compound, symmetry, functional, elastic shear modulus [GPa], E-modulus [GPa]
ReTc3, P63/mmc, r2SCAN, 137, 363
Ti36SnSi17N18, "P-6m2, no. 187", r2SCAN, 119, 295
Pr3AlN, "Pm-3m, no. 221", r2SCAN+rVV10, 56, 136
RbMnZnAs2, P42/mmc, r2SCAN, 21, 51
GdHf7HO15, "P1, no. 1", r2SCAN, 88, 230
Y3Sc2Ge3, "P63/mcm, no. 193", r2SCAN, 61, 146
HfPt6Sn, "P4/mmm, no. 123", r2SCAN, 85, 226
Ag5Al3F14, P4/mnc, r2SCAN+D4, 20, 54
HfMo2O8 (hafnium molybdate), "P213, no. 198", r2SCAN, 32, 87
PaPdGa4Sn, "P4/mmm, no. 123", r2SCAN, 53, 135
ordered Bi2Te0.5Se2.5, "P-3m1, no. 164", r2SCAN+rVV10, 16, 41
YNiZn11, C2/m, r2SCAN, 52, 133